DFT results

compound  symmetry  functional  result
C10H24Br6Ga2P2  P-1  r²SCAN+rVV10  nearest neighbours (C–H) 1.09 Å; nearest neighbours (C–P) 1.81 Å; nearest neighbours (Ga–Br) 2.32 Å
Pd₂PtCu₉  P4/mmm  r²SCAN  states at Fermi level with spin-orbit coupling 0.39 per eV per atom